DFT results

NaAlC [P4/nmm] / r²SCAN / volume 13.2 Å³/atom
Ba2MgPoO6 [Fm-3m] / r2SCAN+rVV10 / volume 14.1 Å³/atom
Ba2SiSe4 [P21/m] / r²SCAN / volume 30.9 Å³/atom
Pd2Pb2Ge [Cmc2_1] / r²SCAN / volume 21.6 Å³/atom